EtI adsorbed on α-cristobalite SiO2(101) with 2.4 OSiMe3 and 2.4 OH per nm², molecular adsorbate, areal density 0.61 nm⁻²; rev-vdW-DF2//r2SCAN+rVV10 (remark: not checked against measurements; one of several forms of this termination); adsorption energy (negative if bound) -0.41 eV